Simulation summary

TiWAl6 (C2/m), +0.5% uniaxial strain along [100] by LAK -> electronic DOS in a window of about ±0.2 eV centered on the Fermi energy 0.179 states/eV per atom
MgSc2Ir (P4/mmm), +0.5% biaxial strain in the (110) plane by r²SCAN -> electronic DOS in a window of about ±0.2 eV centered on the Fermi energy 0.529 states/eV per atom, mean Fermi velocity ⟨v_F⟩ 4.399 10⁵ m/s, ΔE vs. the undeformed cell 0.239 meV atom⁻¹, mean in-plane stress (negative in compression) 0.508 GPa
orthorhombic Y3Ni3Sn (Cmcm) by GGA-PBEsol (remark: without LO-TO splitting) -> ω_max(Γ) 228 cm^-1
monoclinic RuNi2Cu3 (Pm), (010)-plane biaxial strain: +2% by HSE -> calculated E_gap 0.00 eV
trigonal WSSe (P3m1) by r2SCAN+D3(BJ) -> volumetric mass density 8.486 g cm⁻³, average nearest-neighbour interatomic distance 2.462 Å, cell parameter a 3.234 Å, cell length c 19.11 Å, avg. NN distance at the W site (6 neighbors) 2.469 Å
CoNiV2Sb4 (P-3m1), -1.5% biaxial strain in the (0001) plane by PET-OMAD-S (machine-learned potential) -> mean atomic volume 17.5 Å³/atom
Mg3Y2Lu2Co2 (C2/m), C2/m order with 75% unlike pairs by optPBE-vdW (remark: doubtful: it includes the strain energy of another functional's geometry) -> ΔH_f -0.18 eV per atom
tetragonal MgVIr4Ga2 (P4/mmm) by r²SCAN -> net magnetic moment μ 0.14 μ_B/atom
orthorhombic VAu2 (Cmcm), (010)-plane biaxial strain: +3.6% by HLE17 -> net magnetic moment μ 0.00 μ_B/atom
tetragonal Ti3Mo4 (I4/mmm), (001)-plane biaxial strain: -1.6% by r²SCAN -> electronic DOS in a window of about ±0.2 eV centered on the Fermi energy 0.970 states/eV per atom, ΔE vs. the undeformed cell 9.461 meV atom⁻¹, mean in-plane stress (negative in compression) -5.955 GPa
orthorhombic RuP4 (ruthenium tetraphosphide) (C222_1), in the unit cell of FeP4 by GGA-PBEsol -> effective mass of electrons 0.32 m0
orthorhombic ordered InP0.2Sb0.8 (Cmmm) by r²SCAN -> mean atomic volume 27.6 Å³/atom
monoclinic GaAl3As2P2 (Pm), uniaxial strain ε = -3% along [010] by HSE06@PBE -> calculated lowest direct bandgap 1.919 eV
tetragonal FeRhPdMn (I-4m2), 3 GPa by r²SCAN (remark: doubtful: it relaxed to a cell whose proportions differ from the given one's by over 8%) -> electronic DOS in a window of about ±0.2 eV centered on the Fermi energy 0.418 states/eV per atom, mean Fermi velocity ⟨v_F⟩ 4.757 10⁵ m/s, spin polarisation near the Fermi level 23.20 %, highest spin moment of any atom 4.002 Bohr magnetons
trigonal ZrPt4S7Se3 (P3m1), (0001)-plane biaxial strain: +1.6% by r2SCAN+rVV10 -> mean atomic volume 20.2 Å³/atom
tetragonal Ca2NiO3Br (P4/nmm) by rVV10 -> K_0 57 GPa
tetragonal NdCu2BiO2Se2 (P4mm) by HSE (remark: doubtful) -> directional harmonic mean hole mass ⟨1/m_h*⟩⁻¹ 1.355 m0
trigonal YScGa2O6 (P-3) by mBEEF -> effective mass of electrons 0.43 m0
titanite-type CaGe2O5 (C2/c), at 8 GPa by GLLB-SC -> calculated E_gap 5.74 eV
CoPtIr2Ge2Si6 (Pm), -3% biaxial strain in the (001) plane, other dimensions held by HISS+SOC -> calculated E_gap 0.00 eV
trigonal HfSnSe2Te2 (P3m1) by rev-vdW-DF2 -> ΔH_f -0.62 eV per atom
hexagonal Pd5AuSn3 (P6_3/mcm), 5 GPa by r²SCAN -> mean atomic volume 16.6 Å³/atom
Ge2PN3 (P21) by MACE-MPA-0 (machine-learned potential) -> ΔH_f 0.37 eV per atom
tetragonal Ta3Si (I-4) by HSE -> calculated E_gap 0.00 eV [measured: Ta3Si (A15, Pm-3n): band gap = 0 eV (a metal, no gap)]